## Ru4NiSi5 (space group C2/m), (100) surface, 17.6 Å film
HISS results
N(E) within ~0.2 eV of EF: 0.305 states/eV per atom

## hexagonal W2Ta3N5 (space group P-6m2, No. 187), neutral Ta vacancy (site 1 of 2), 40-atom simulation cell, with respect to the elemental phases
PET-OMAD-S (machine-learned potential) results
E_f: 1.19 eV

## tetragonal LiNa2PSe4 (space group I-4, No. 82), (1 0 0) facet, 7.1 Å thick layer
AM05 results
remark: doubtful: it includes the strain energy of another functional's geometry
surface energy: 0.19 J m-2

## Sc4C2F (space group R-3m), neutral C vacancy, 28-atom cell
r²SCAN results
mean outward displacement of first-shell atoms from the defect site: 0.069 angstrom
largest displacement magnitude among host-lattice atoms: 0.080 angstrom

## P2WO8, substitutional Si impurity at the P site in a sheet, on 1 of 6 sublattice sites
GGA-PBEsol results
remark: doubtful: the cell isn't fully relaxed
E_vac − EF: 9.52 eV

## orthorhombic RhIr4Y2B4 (space group Fmmm, No. 69), neutral Ir vacancy (site 2 of 2), 33-atom simulation cell, with respect to the elemental phases
r²SCAN results
E_f: 2.89 eV

## rhombohedral GaCuNiSr (space group R3m, No. 160), substitutional Zn impurity at the Cu site, on 1 of 8 sublattice sites
vdW-DF-cx results
N(E) within ~0.4 eV of EF: 0.550 states/eV per atom

## monoclinic Ni3MgCaO8 (space group Cm, No. 8)
HSE results
ρ_calc: 4.564 g/cc
⟨dNN⟩: 1.880 angstrom
lattice constant a: 10.39 angstrom
lattice parameter b: 5.666 angstrom
c lattice constant: 4.809 angstrom
cell angle beta (conventional cell): 108.6 deg

## orthorhombic Mo5VTi2N4 (space group Pmm2, No. 25), neutral Ti vacancy (site 2 of 2), 24-atom simulation cell, with respect to the elemental phases
PET-OMat-S (machine-learned potential) results
E_f: 3.01 eV

## SnAuNiSb, (11-20) surface slab, ~10 Å thick, indexed on the ordered crystal's axes, outermost Sn replaced by Pb
GGA-PBEsol results
E_vac − EF: 4.36 eV

## Sc2NiAl4Si2, (001) film, about 9 Å thick (on the ordered crystal's own axes)
DFT-LDA results
N(E) within ~0.2 eV of EF: 0.655 states/eV per atom

## tetragonal Pt7MnSi2 (space group I4/mmm, No. 139)
HSE12s results
remark: not the ground state
N(E) within ~0.2 eV of EF: 0.328 states/eV per atom
spin polarization near the Fermi level: -16.59 %
highest spin moment of any atom: 4.553 μB